We ran transition-state theory on optB88-vdW//r²SCAN+rVV10 on aniline adsorbed on α-cristobalite SiO2(101) surface with 4.9 OCH3 groups per nm² (1.63 nm² slab cell, gas phase at 10 Pa) (remark: not checked against measurements) and found that its log10(equilibrium coverage) of the molecularly adsorbed species at 250 °C, as a fraction of sites and with reactions neglected is -6.5. When bis(tert-butylimido)bis(dimethylamido)molybdenum adsorbed on a full inhibitor layer of acetic acid (bound by AcOH + NH2* → C2H3O2* + NH3; 4.3 per nm²) on amorphous Si3N4 surface with 4.3 NH2 nm⁻² and 4.3 NH nm⁻² (1.16 nm² slab cell, gas phase at 10 Pa) is calculated with transition-state theory on optB88-vdW//r²SCAN+rVV10 (remark: not checked against measurements; crowded by its periodic images; one patch of a glass that a learned potential made; the slab has a lower form; with estimated vibrations), the log10(equilibrium coverage) of the molecularly adsorbed species at 250 °C, as a fraction of sites and with reactions neglected is -4.4.